clean, unfunctionalized surface of amorphous Al₂O₃, reaction MoCl5 → MoCl4* + Cl*, 1.11 nm² supercell, gas pressure 10 Pa | transition-state theory on HSE06-D3(BJ)//r2SCAN+rVV10 (remark: r2SCAN+rVV10 missed its lab check on sticking probabilities; an upper limit; no saddle was found; one patch of a glass that a learned potential made; the adsorbed molecule has a nearly broken bond) | log10 of the net turnover frequency in s⁻¹ at 150 °C, neglecting competing reactions: 4.2 | log10 of the net turnover frequency in s⁻¹ at 250 °C, neglecting competing reactions: 4.1 | log10 of the net turnover frequency in s⁻¹ at 350 °C, neglecting competing reactions: 4.1 | log10 of the net turnover frequency in s⁻¹ at 450 °C, neglecting competing reactions: 4.1
a-Si₃N₄ with 4.3 NH₂/nm² and 4.3 NH/nm², reaction N-H* + MoCl5 → N-MoCl4* + HCl, 1.16 nm² supercell, gas pressure 10 Pa | transition-state theory on optB88-vdW//r2SCAN+rVV10 (remark: r2SCAN+rVV10 missed its lab check on sticking probabilities; includes a surface proton's move; its edge-sharing tetrahedra may be unusually reactive; one patch of a glass that a learned potential made; the adsorbed by-product has given its proton to another atom; the slab has a lower form) | log10 of the net turnover frequency in s⁻¹ at 150 °C, neglecting competing reactions: -4.3 | log10 of the net turnover frequency in s⁻¹ at 250 °C, neglecting competing reactions: -1.1 | log10 of the net turnover frequency in s⁻¹ at 350 °C, neglecting competing reactions: 1.1 | log10 of the net turnover frequency in s⁻¹ at 450 °C, neglecting competing reactions: 2.6
clean Ru(0001) surface, reaction [C6H5N]H* + RuCp2 → [C6H5N]Ru(C5H5)* + CpH (RuCp2 = bis(cyclopentadienyl)ruthenium) at a full inhibitor layer of aniline (bound by aniline → C6H6N* + ½ H2; 1.9 per nm²), 1.57 nm² supercell, gas pressure 10 Pa | transition-state theory on rev-vdW-DF2//r2SCAN+rVV10 (remark: not checked against measurements; with estimated vibrations) | log10 of the net turnover frequency in s⁻¹ at 150 °C, neglecting competing reactions: -19.0 | log10 of the net turnover frequency in s⁻¹ at 250 °C, neglecting competing reactions: -15.4 | log10 of the net turnover frequency in s⁻¹ at 350 °C, neglecting competing reactions: -13.0
a-SiO₂ with a surface OH coverage of 4.1 per nm², reaction [C4H9O3P]H* + HfI4 → [C4H9O3P]HfI3* + HI at a full inhibitor layer of butylphosphonic acid (bound by BuPO3H2 + OH* → PC4H10O3* + H2O; 3.4 per nm²), less one molecule per cell,, 1.45 nm² supercell, gas pressure 10 Pa | transition-state theory on rev-vdW-DF2//r2SCAN+rVV10 (remark: not checked against measurements; a chelated product may be lower; from a constrained structure, not a true saddle; one patch of a glass that a learned potential made; the products lie above the transition state; the slab has a lower form; with estimated vibrations) | log10 of the net turnover frequency in s⁻¹ at 150 °C, neglecting competing reactions: 4.0 | log10 of the net turnover frequency in s⁻¹ at 250 °C, neglecting competing reactions: 3.9 | log10 of the net turnover frequency in s⁻¹ at 350 °C, neglecting competing reactions: 3.9
clean Cu(111) surface, reaction Hf(NMe2)4 → C8H23HfN4* + H* (by C-H scission; Hf(NMe2)4 = tetrakis(dimethylamido)hafnium) at a full inhibitor layer of butylamine (bound by BuNH2 → C4H10N* + ½ H2; 6.1 per nm²), 1.48 nm² supercell, gas pressure 10 Pa | transition-state theory on r2SCAN+rVV10 (remark: not checked against measurements; a surface atom is drawn up, over an unknown barrier; from a constrained structure, not a true saddle; the final products' energy is unknown; with estimated vibrations) | log10 of the net turnover frequency in s⁻¹ at 150 °C, neglecting competing reactions: -51.8 | log10 of the net turnover frequency in s⁻¹ at 250 °C, neglecting competing reactions: -42.9 | log10 of the net turnover frequency in s⁻¹ at 350 °C, neglecting competing reactions: -36.9
OH/H-terminated Si(100)-(2×1) (one of each per dimer, all OH on the same side of the dimer row), reaction Mo(CO)6 → Mo(CO)5* + CO, 1.18 nm² supercell, gas pressure 10 Pa | transition-state theory on optB88-vdW//r2SCAN+rVV10 (remark: r2SCAN+rVV10 missed its lab check on sticking probabilities) | log10 of the net turnover frequency in s⁻¹ at 150 °C, neglecting competing reactions: -9.1 | log10 of the net turnover frequency in s⁻¹ at 250 °C, neglecting competing reactions: -7.4 | log10 of the net turnover frequency in s⁻¹ at 350 °C, neglecting competing reactions: -6.3 | log10 of the net turnover frequency in s⁻¹ at 450 °C, neglecting competing reactions: -5.4
bare W(110), reaction [S]* + HfCp2Me2 → Me* + [S]Hf(C5H5)2Me* (HfCp2Me2 = bis(cyclopentadienyl)dimethylhafnium) at a full inhibitor layer of butanethiol (bound by BuSH → C4H9* + S* + ½ H2; 2.7 per nm²), 1.48 nm² cell, gas at 10 Pa | transition-state theory on r2SCAN+rVV10 (remark: not checked against measurements; from a constrained structure, not a true saddle; the product can fall back, so it assumes a further step that takes 1 s; the separated products may be too high; with estimated vibrations) | log10 of the net turnover frequency in s⁻¹ at 150 °C, neglecting competing reactions: -23.9 | log10 of the net turnover frequency in s⁻¹ at 250 °C, neglecting competing reactions: -22.6 | log10 of the net turnover frequency in s⁻¹ at 350 °C, neglecting competing reactions: -21.7
bare TiN(100), reaction Ru(dmbd)(CO)3 → RuC9H10O3* (in which its C bonds to the surface's N; Ru(dmbd)(CO)3 = tricarbonyl(2,3-dimethylbutadiene)ruthenium), 1.16 nm² cell, gas at 10 Pa | transition-state theory on optB88-vdW//r2SCAN+rVV10 (remark: r2SCAN+rVV10 missed its lab check on sticking probabilities; the product can fall back, so it assumes a further step that takes 1 s) | log10 of the net turnover frequency in s⁻¹ at 150 °C, neglecting competing reactions: -4.0 | log10 of the net turnover frequency in s⁻¹ at 250 °C, neglecting competing reactions: -5.2 | log10 of the net turnover frequency in s⁻¹ at 350 °C, neglecting competing reactions: -7.0 | log10 of the net turnover frequency in s⁻¹ at 450 °C, neglecting competing reactions: -8.2
clean Mo(110) surface, reaction Hf(NMe2)4 → Hf(NMe2)3* + NMe2* (Hf(NMe2)4 = tetrakis(dimethylamido)hafnium) at a full inhibitor layer of acetylacetone (enol) (bound by Hacac → C5H7O2* + ½ H2; 3.3 per nm²), 1.54 nm² supercell, gas pressure 10 Pa | transition-state theory on rev-vdW-DF2//r2SCAN+rVV10 (remark: not checked against measurements; from a constrained structure, not a true saddle; the final products' energy is unknown; the inhibitors move aside, over an unknown barrier; with estimated vibrations) | log10 of the net turnover frequency in s⁻¹ at 150 °C, neglecting competing reactions: -58.4 | log10 of the net turnover frequency in s⁻¹ at 250 °C, neglecting competing reactions: -48.5 | log10 of the net turnover frequency in s⁻¹ at 350 °C, neglecting competing reactions: -41.7
a-Ta₂O₅ with a surface OH coverage of 4.7 per nm², reaction O-[C4H12NSi]* + MoO2Cl2 → O-MoOCl2(O[C4H12NSi])* at a full inhibitor layer of bis(dimethylamino)dimethylsilane (bound by SiMe2(NMe2)2 + H* → SiC4H12N* + C2H7N; 3.1 per nm²), 1.27 nm² supercell, gas pressure 10 Pa | transition-state theory on HSE06-D3(BJ)//r2SCAN+rVV10 (remark: not checked against measurements; one patch of a glass that a learned potential made; the product can fall back, so it assumes a further step that takes 1 s; the slab has a lower form; with estimated vibrations) | log10 of the net turnover frequency in s⁻¹ at 250 °C, neglecting competing reactions: -15.0 | log10 of the net turnover frequency in s⁻¹ at 400 °C, neglecting competing reactions: -13.0 | log10 of the net turnover frequency in s⁻¹ at 550 °C, neglecting competing reactions: -13.2
amorphous HfO2 with 6.7 OH per nm², reaction [C5H9O2]* + HfCp(NMe2)3 → NMe2* + [C5H9O2]Hf(C5H5)(NMe2)2* (HfCp(NMe2)3 = (cyclopentadienyl)tris(dimethylamido)hafnium) at a full inhibitor layer of pivalic acid (bound by tBuCOOH + OH* → C5H9O2* + H2O; 3.3 per nm²), less one molecule per cell,, 1.19 nm² cell, gas at 10 Pa | transition-state theory on r2SCAN+rVV10 (remark: not checked against measurements; a product has no bond to the surface, and might desorb; an unconfirmed saddle; one patch of a glass that a learned potential made; with estimated vibrations) | log10 of the net turnover frequency in s⁻¹ at 150 °C, neglecting competing reactions: -17.9 | log10 of the net turnover frequency in s⁻¹ at 250 °C, neglecting competing reactions: -15.6 | log10 of the net turnover frequency in s⁻¹ at 350 °C, neglecting competing reactions: -14.0
hydroxylated monoclinic ZrO2(-111), with 4.5 bridging OH per nm², reaction Ru(dmbd)(CO)3 → Ru(dmbd)(CO)2* + CO (Ru(dmbd)(CO)3 = tricarbonyl(2,3-dimethylbutadiene)ruthenium), 1.33 nm² cell, gas at 10 Pa | transition-state theory on ωB97M-V//r2SCAN+rVV10 (remark: r2SCAN+rVV10 missed its lab check on sticking probabilities) | log10 of the net turnover frequency in s⁻¹ at 150 °C, neglecting competing reactions: -8.2 | log10 of the net turnover frequency in s⁻¹ at 250 °C, neglecting competing reactions: -7.1 | log10 of the net turnover frequency in s⁻¹ at 350 °C, neglecting competing reactions: -6.2 | log10 of the net turnover frequency in s⁻¹ at 450 °C, neglecting competing reactions: -5.6
amorphous WO₃ with an OH density of 4.1 nm⁻², as a model of native W oxide, reaction O-H* + HfCp(OMe)3 → O-Hf(C5H5)(OMe)2* + MeOH (HfCp(OMe)3 = (cyclopentadienyl)trimethoxohafnium), 1.46 nm² supercell, gas pressure 10 Pa | transition-state theory on r2SCAN+rVV10 (remark: this method missed its lab check on sticking probabilities; a structure isn't fully relaxed; an upper limit; no saddle was found; one patch of a glass that a learned potential made; the adsorbed molecule has a nearly broken bond) | log10 of the net turnover frequency in s⁻¹ at 150 °C, neglecting competing reactions: 4.1 | log10 of the net turnover frequency in s⁻¹ at 250 °C, neglecting competing reactions: 4.1 | log10 of the net turnover frequency in s⁻¹ at 350 °C, neglecting competing reactions: 4.1 | log10 of the net turnover frequency in s⁻¹ at 450 °C, neglecting competing reactions: 4.0
wurtzite CoO(0001) with 5.7 bridging OH per nm² (a model of cobalt's native oxide), reaction O-H* + Ru(tmm)(CO)3 → O-Ru(CO)3(tmm·H)* (Ru(tmm)(CO)3 = tricarbonyl(trimethylenemethane)ruthenium) at a full inhibitor layer of acetylacetone (enol) (bound by Hacac + OH* → C5H7O2* + H2O; 2.8 per nm²), less one molecule per cell,, 1.40 nm² cell, gas at 10 Pa | transition-state theory on rev-vdW-DF2//r2SCAN+rVV10 (remark: not checked against measurements; from a constrained structure, not a true saddle; other bonds change too; the true top may be higher; this method nearly closes the oxide's gap; with estimated vibrations) | log10 of the net turnover frequency in s⁻¹ at 150 °C, neglecting competing reactions: -15.5 | log10 of the net turnover frequency in s⁻¹ at 250 °C, neglecting competing reactions: -12.7 | log10 of the net turnover frequency in s⁻¹ at 350 °C, neglecting competing reactions: -11.1